Calculated properties

Task: estimate the B3PW91 result for BaCoS2O8 in C2/m.
Answer: largest single-site spin moment (m<sub>max</sub>) 2.749 Bohr magnetons and optical transition energy (median) 15.77 eV

Task: estimate the DFT-PBEsol result for P substituting for Se in Zn4SeTe3 in P-43m (1 in 4) (remark: doubtful).
Answer: substitutional energy 1.4 eV